DFT results

We ran DFT-PBE on the (11-20) facet of rhombohedral ordered Si0.5Ge0.25Sn0.25 (space group R3m) (8.3-Å-thick slab passivated with hydrogen) and found that its ionization energy is 4.6 eV.
When a neutral Zr antisite on the W site in rhombohedral WZrC2 (space group R-3m) (28-atom supercell, elemental reference states) is calculated with DFT-PBEsol, the E_form is -1.6 eV.
When the (001) surface of WCr2Si6 (space group C222) (19.2 Å film) is calculated with DFT-PBEsol (remark: doubtful), the surface formation energy is 2.1 J m⁻².
We ran RPBE on trigonal MoTaS3Te (space group P3m1) (remark: doubtful) and found that its DOS within ~0.4 eV of E_F is 0.373 states/eV per atom.
We ran DFT-PBEsol on the (11-20) facet of trigonal Ga2NP (space group P3m1) (3.5 Å thick layer) and found that its mean distance to the closest neighbouring atom is 1.941 Å, its film thickness t from the outermost nuclear positions is 2.730 Å and its shortest interatomic distance d_min is 1.824 Å.
When the (110) surface of NbVO4 (space group I41md) (7.0 Å film) is calculated with DFT-PBEsol, the calculated band gap is 0.0 eV.
When the (100) facet of tetragonal SnCdTl2Te4 (space group I-42m) (4.3 Å thick layer) is calculated with DFT-PBE, the calculated direct gap E_g,dir is 0.890 eV.
When tetragonal ordered Hf0.75Zr0.25O2 (space group I-42m) is calculated with HSE06@PBE, the calculated widest band gap in the vicinity of the Fermi level is 6.450 eV and the calculated E_gap (HOMO-LUMO) is 6.450 eV.
When the (110) facet of zinc-blende gallium phosphide (space group F-43m) (9.7 Å thick layer) is calculated with DFT-PBE, the surface formation energy is 0.8 J m⁻². Experiment gives it a surface energy of 1.9 J/m² (zinc-blende, (110) face).
When the (10-10) surface of wurtzite ZnTe (space group P63mc) (3.8 Å film) is calculated with DFT-PBE, the surface formation energy is 0.2 J m⁻². In experiments on ZnTe (F-43m), the surface energy is 0.56 J/m² ((110) face, fracture energy, fracture experiments).
We ran DFT-PBE on rhombohedral ZnSiO3 (zinc metasilicate) (space group R32) and found that its electron band mass is 0.30 m₀.
When rhombohedral GaAuSTe (space group R3m) is calculated with WC, the calculated band gap is 0.0 eV.
When the (11-20) facet of rhombohedral Ba2PCl (space group R-3m) (6.8 Å thick layer) is calculated with HSE06@PBE, the calculated direct gap E_g,dir is 1.291 eV.
When the (10-10) facet of trigonal Al6C3SeS2 (space group P31m) (5.2 Å thick layer) is calculated with DFT-PBEsol, the CBM depth below vacuum is 3.8 eV.
We ran DFT-PBEsol on the (110) facet of cubic SnFe3 (space group Fm-3m) (4.2 Å thick layer) and found that its mean distance to the closest neighbouring atom is 2.467 Å, its film thickness t from the outermost nuclear positions is 2.880 Å and its shortest interatomic distance d_min is 2.383 Å.
We ran PET-OMat-S (machine-learned potential) on trigonal Zn2CdMgS4 (space group P3m1) and found that its arithmetic mean of the Voigt and Reuss shear moduli is 22.82 GPa, its Hill Young's modulus E_H is 60.72 GPa, its elastic stiffness constant C11 is 89.78 GPa, its elastic stiffness constant C12 is 44.86 GPa, its elastic stiffness constant C13 is 39.08 GPa and its elastic stiffness constant C33 is 112.8 GPa.
We ran PBE+D3(BJ) on a sheet of Ga6TeSe5 (space group Cm) (1 layer) (remark: doubtful) and found that its ionization energy is 5.5 eV.
When the (001) surface of AuIn2Sb2 (space group P2/c) (8.6 Å film) is calculated with DFT-PBEsol, the mean distance to the closest neighbouring atom is 2.704 Å, the film thickness t from the outermost nuclear positions is 7.108 Å and the shortest interatomic distance d_min is 2.678 Å.
We ran LDA+U on Li2VWO4 (space group P-1) and found that its DOS within ~0.4 eV of E_F is 0.322 states/eV per atom.
When CoPtGeSi (space group P21) is calculated with DFT-r2SCAN, the DOS within ~0.2 eV of E_F is 0.474 states/eV per atom.
We ran EAM (force field) on the (111) facet of body-centered cubic niobium (8.5 Å thick layer) and found that its surface formation energy is 2.5 J m⁻². Measurements on Nb (Im-3m) find a mean surface energy of 2.1 J/m² (high temperature, near melting point).
We ran DFT-PBEsol on P replacing S (next to 5 La) in alpha-lanthanum disulfide (space group P21/c) (substitution level 1/16) and found that its lattice parameter a is 8.136 Å, its unit cell dimension b is 4.074 Å, its unit cell dimension c is 8.052 Å, its average distance from the dopant site to its 5 nearest neighbors is 2.934 Å and its ΔV/V (per-atom volumes) is 0.200 %.
When the (100) facet of tetragonal Ga2In2K (space group I4/mmm) (9.2 Å thick layer) is calculated with DFT-PBEsol, the surface formation energy is 0.6 J m⁻².
When orthorhombic VTiSi2 (space group Immm) is calculated with DFT-PBE (remark: doubtful: it includes the strain energy of another functional's geometry), the heat of formation is -0.4 eV/atom.